Formula  Space group  Case  Theory  Calculated energy gap [eV]  experiment
ZnBeS2  Pmn21  -  r²SCAN  3.3  -
YMgAgAs$_{2}$  No. 156  -  r2SCAN+rVV10  0.9  -
K$_{4}$Bi$_{3}$SbO$_{12}$  No. 2  -  HSE06  2.8  -
CaTeO$_{4}$  No. 60  -  DD-RSH-CAM with spin-orbit coupling  6.4  -
MgSnO$_{3}$  No. 73  without spin polarization  HSE06  3.9  MgSnO3 (phase not stated): optical gap = 3.38 eV (film, direct allowed, spray-deposited from 1:1 Mg:Sn solution, annealed at 500 C, Tauc plot)
Zn$_{2}$GaO$_{2}$N  No. 36  -  HSE06  2.6  -
VSbO$_{5}$  No. 15  -  r2SCAN+U+rVV10  2.4  -
Bi$_{12}$RhTa$_{2}$TcO$_{28}$  No. 1  -  HSE06  1.3  -